LAK + Landauer transport predicts that F at the Σ5 (310)[001] symmetric tilt grain boundary in fcc Al (on Al sites, solute coverage 3.96 atoms/nm²) (remark: the same calculation in r2SCAN missed its lab check on pure metals' clean boundaries; the solute changed the boundary's structure; may not be converged) has an excess specific resistance relative to the clean boundary of 0.477 fΩ m², a specific resistance (resistance × area) of 0.828 fΩ m², an average probability of electron reflection of 53.9 % and a G/A (Landauer) of 0.6508 ×10¹⁵ S/m².
HSE06 on r2SCAN geometries predicts that an H atom (neighbours Zn at 1.68 Å (which has 3 O), In at 1.87 Å (4 O), Zn at 2.23 Å (4 O); nearest O at 2.57 and 2.62 Å) at interstitial H (charge -1; as H on metal; nearest metals Zn at 1.7 Å, In at 1.9 Å, Zn at 2.2 Å, Zn at 3.3 Å and In at 3.5 Å) in a-InGaZnO (In:Ga:Zn = 5:1:6) (remark: such values missed their lab check, which had only other elements; a learned potential made the glass; usually not the lowest form at this charge) has a ²H QCC (C_Q) of 0.064 MHz and a ηQ of 0.36.
HSE06 ΔSCF gives an O atom (bonded to 1 H at 0.98 Å, 1 Si at 1.70 Å and 1 Hf at 2.19 Å; bonded to the added H; 2.3 Å into the amorphous SiO2 from the SiO2/HfO2 interface nearest the channel's lower face) at interstitial H (charge +1; 2.8 Å into the amorphous SiO2 from the SiO2/HfO2 interface nearest the channel's lower face) in a stack of HfO2/SiO2 on Si0.75Ge0.25(001) strained to Si (remark: atoms' shifts narrowly missed their lab check; one small model of the interface; the alloy is an ordered stand-in) an EB(O 1s, with defect) − EB(O 1s, same atom without defect) of 3.13 eV.
RPBE//rev-vdW-DF2 gives splitting of chemisorbed NiHCl into adsorbed NiCl and a hydrogen adatom on Al-terminated Ni2Al3(10-11) a barrier height from the adsorbed reactant to the transition state of 0.34 eV.
r2SCAN on HSE06 geometries predicts that ruthenium replacing gallium in wurtzite gallium nitride (charge -1, spin 2, about Cs symmetry, nucleus: N with 3 Ga at 1.90 Å and 1 Ru at 2.15 Å, 2.15 Å from the atom with the most spin, mean of 2 alike) (remark: the ground state is unsure) has a ¹⁴N NQCC of -0.90 MHz and a local spin population from Voronoi analysis of 0.175 electrons.
DFT (r2SCAN) predicts that a Ga atom (bonded to 4 O at 1.83 to 1.89 Å) in amorphous oxide of Ga and Zn in the atomic ratio 1:5 (defect-free, melt-quenched sample 7) (remark: such values missed their lab check; a learned potential made the glass) has a quadrupole interaction constant C_Q of the ⁷¹Ga nucleus of -12.7 MHz and a ηQ of 0.74.
DFT (LDA) predicts that tetragonal (P42/nmc) HfO2 with Ba on 3.12% of the cation sites and Ta on 6.25% of the cation sites (stress-free, one quasi-random Hf29Ta2BaO64 cell) (remark: the same calculation in r2SCAN+rVV10 missed its lab check; the tetragonal cell is distorted, and is tetragonal only on average) has an energy referenced to the polar Pca21 structure of 39.5 meV per formula unit.
HSE06 on r2SCAN geometries gives a Ga atom (bonded to 4 O; 3.68 Å from the defect) at an O vacancy holding one H (charge +1; as H on metal; the missing O was bonded to 1 In and 2 Ga; nearest metals Ga at 1.9 Å, Ga at 2.1 Å, In at 2.2 Å, Ga at 3.6 Å and Ga at 3.6 Å) in amorphous oxide of In and Ga in the atomic ratio 1:5 (remark: such values missed their lab check; a learned potential made the glass) a quadrupole interaction constant C_Q of the ⁷¹Ga nucleus of 13.1 MHz.
r2SCAN + Landauer transport predicts that nickel substituting for Cu at the (211) twin boundary in θ-CuAl2 (1.36 at/nm² of solute) (remark: this method missed its lab check on pure metals' clean boundaries; may include another fault beside the boundary; may not be converged) has an excess specific resistance relative to the clean boundary of 0.010 fΩ m², a specific resistance (resistance × area) of 0.923 fΩ m², an average probability of electron reflection of 46.8 % and a G/A (Landauer) of 0.5065 ×10¹⁵ S/m².
DLPNO-CCSD(T)/CBS//B3LYP-D4 plus ωB97M-V/SMD solvation gives the aqueous cleavage of the Si-Si bond of SiH2(OH)-SiH3 (a cluster model of silicon) by HF with H3O⁺ (3 further explicit waters, etchant at 1 mol/L, its parts already together, associative path) (remark: this method missed its lab check; the change with temperature is unreliable) a lg(k/s⁻¹) per bond from Eyring theory at 80 °C and c(preassociated etchant) = 1 mol/L of -5.6.
RPBE on rescaled r2SCAN geometries gives P bound to the Al vacancy in RhAl (rhodium aluminide) [Pm-3m] (P adjacent to 8 Rh and 6 Al, including the cost of creating the vacancy, PH3 as P source with H2 as by-product, elemental reservoir for the removed Al) (remark: not checked against measurements) a solution energy without ZPE correction of 2.67 eV and a dissolution energy with r2SCAN zero-point correction of 2.48 eV.
r2SCAN+rVV10 predicts that 4H-SiC(000-1) with one H on each top C atom, after adsorbing 4.1 HCl per nm² (0.98 nm² supercell) (remark: a rebuilt layer, which a real surface needn't reach; from a provisional projection; on the hexagonally stacked one of this polytype's two terraces) has an average Si-C back-bond ICOHP before surface modification (bonds that stay intact, surface Si that receives 1 added Cl) of -7.27 eV and a bond-averaged ICOHP for intact back bonds from surface Si with 1 added Cl to neighboring C, after modification of -7.32 eV.